Simulation summary

Task: estimate the CAM-B3LYP result for La2InFeO6 [R-3] (remark: not the ground state).
Answer: net magnetic moment μ 0.5 μB/atom

Q: What does r²SCAN give for Be2CdS2Se [Cmc2_1] (remark: without LO-TO splitting)?
A: The highest Γ-point phonon frequency is 556 cm-1.

Task: estimate the HSE result for Fr4BiAsP4 [Fmm2].
Answer: enthalpy of formation -0.4 eV per atom

Task: estimate the HSE result for WRuSiGe3 [Cm].
Answer: calculated Eg 0.0 eV